NiCp2 adsorbed on α-cristobalite SiO2(101) with 2.4 OSiMe3 and 2.4 OH per nm², molecular adsorption, coverage 0.61 nm⁻²; r²SCAN+rVV10 (remark: one of several forms of this termination; at best metastable, as a reacted form is lower in r2SCAN+rVV10); smallest interatomic distance between non-bonded adsorbate H and surface H atoms 2.24 angstrom; largest-magnitude change in Ni-C bond length on adsorption (signed) 0.014 angstrom
B2H6 adsorbed on Si(111), with one CH3 on each top Si atom, coverage 0.87 per nm², intact; r²SCAN+rVV10; smallest interatomic distance between non-bonded adsorbate H and surface H atoms 2.36 angstrom; largest-magnitude change in B-H bond length on adsorption (signed) 0.003 angstrom
SiH4 adsorbate on NH2/NH-terminated β-Si3N4(10-10) (4.5 NH2 nm⁻², 4.5 NH nm⁻²), molecular adsorption, coverage 0.76 nm⁻²; r²SCAN+rVV10; smallest interatomic distance between non-bonded adsorbate H and surface H atoms 2.10 angstrom; largest-magnitude change in Si-H bond length on adsorption (signed) 0.009 angstrom